First-principles data

| crystal | case | theory | remark | result |
|---|---|---|---|---|
| formation of 2 H* from surface-bound H2 on the (110) facet of Mo with N(CH3)2 already adsorbed at an areal density of 4.5 nm⁻² | slab cell with a surface area of 1.12 nm² | harmonic transition-state theory on optB88-vdW//rev-vdW-DF2 | the same calculation in rev-vdW-DF2 missed its lab check on clean surfaces' barriers; the layer rearranges into a higher form than its reference, and a lower one may exist; no saddle, as the path falls straight to the products | log10 of the reverse rate constant in s⁻¹ at 300 °C, per site at unit coverages 2.5; log10 of the probability of reaction per impinging gas molecule at 300 °C, provided the layer does not block it -1.4 |
| the transition state of the gas-phase ligand exchange SiBr4 + Al(CH3)3 → SiBr3CH3 + Al(CH3)2Br | singlet path | ωB97X-D3(BJ) | - | imaginary frequency magnitude 194 cm^-1; overall charge on the first reactant's atoms by Hirshfeld (stockholder) partitioning 0.07 e |